Simulation summary

Within SevenNet-0 (machine-learned potential), Vac_{F} (q = 0) (site 5 of 6) in a sheet of CaSb2F12 (supercell size: 30 atoms, reference: pure elements) is found to have a formation energy of 3.3 eV.
Within r2SCAN+SOC, Mg_{Ti} (site 2 of 4) in Ti5NbC3 (C2/m) (sublattice concentration 1/20) is found to have a N(E) within ~0.4 eV of EF of 0.589 states/eV per atom.